First-principles data

- ruthenium adatom on nickel (100): transition-state theory on r2SCAN+rVV10 with RPBE's prefactor (remark: this method missed its lab check on barriers) k$_{hop}$ per path along the easiest direction (T = 25 °C) 0.0096 s⁻¹, k$_{hop}$ per path along the easiest direction (T = 100 °C) 7.8 s⁻¹, k$_{hop}$ per path along the easiest direction (T = 250 °C) 16000 s⁻¹, k$_{hop}$ per path along the easiest direction (T = 400 °C) 1.1e+06 s⁻¹
- a single C adatom on bare MgO(100): transition-state theory on r2SCAN+rVV10 (remark: this method missed its lab check on barriers; assumes that the spin changes freely along the path) k$_{hop}$ per path along the easiest direction (T = 25 °C) 6.3e-14 s⁻¹, k$_{hop}$ per path along the easiest direction (T = 100 °C) 8.9e-09 s⁻¹, k$_{hop}$ per path along the easiest direction (T = 250 °C) 0.0066 s⁻¹, k$_{hop}$ per path along the easiest direction (T = 400 °C) 12 s⁻¹
- a single Ir adatom on Ag(111): transition-state theory on RPBE with r2SCAN+rVV10's prefactor (remark: the same calculation in r2SCAN+rVV10 missed its lab check on barriers; only a scale, as the barrier is under 3 kT) k$_{hop}$ per path along the easiest direction (T = 25 °C) 1.3e+12 s⁻¹, k$_{hop}$ per path along the easiest direction (T = 100 °C) 1.4e+12 s⁻¹, k$_{hop}$ per path along the easiest direction (T = 250 °C) 1.4e+12 s⁻¹, k$_{hop}$ per path along the easiest direction (T = 400 °C) 1.5e+12 s⁻¹
- S adatom on bare TiN(100): transition-state theory on RPBE with r2SCAN+rVV10's prefactor (remark: the same calculation in r2SCAN+rVV10 missed its lab check on barriers; the program warned about an electronic state) k$_{hop}$ per path along the easiest direction (T = 25 °C) 660000 s⁻¹, k$_{hop}$ per path along the easiest direction (T = 100 °C) 1.3e+07 s⁻¹, k$_{hop}$ per path along the easiest direction (T = 250 °C) 4e+08 s⁻¹, k$_{hop}$ per path along the easiest direction (T = 400 °C) 2.7e+09 s⁻¹